Computed values

Within DFT-r2SCAN, dissolved Pd in OsAl (Pm-3m) (rich limits set by the pure elements or spontaneous vacancies, ignoring other compounds) (remark: this method missed its lab check; this route is in doubt) is found to have an equilibrium activation energy of diffusion by Os vacancies, from its most stable site (Os-rich) of 4.30 eV, an equilibrium activation energy of diffusion by Al vacancies, from its most stable site (Os-rich) of 8.45 eV, an equilibrium activation energy of diffusion by Os vacancies, from its most stable site (Al-rich) of 3.42 eV and an equilibrium activation energy of diffusion by Al vacancies, from its most stable site (Al-rich) of 11.11 eV.